DFT results

We ran r2SCAN meta-GGA on HfTaB4 (P6/mmm) and found that its D_calc is 11.78 g/cc, its E_hull (compound itself excluded from the hull) is 21 meV/atom, its cohesive energy of the solid is 7.40 eV atom⁻¹ and its electronic density of states at the Fermi level N(E_F) is 0.20 per eV per atom.
We ran DFT (PBEsol) on TiNiSi-type LaPdSn and found that its D_calc is 8.53 g/cc, its E_hull (compound itself excluded from the hull) is 28 meV/atom and its electronic density of states at the Fermi level N(E_F) is 0.89 per eV per atom.